DFT results

With r2SCAN, we obtain for the (010) surface of Na2SeO4 [Fddd] (12.9 Å film) an E<sub>vac</sub> − E<sub>CBM</sub> of 3.4 eV.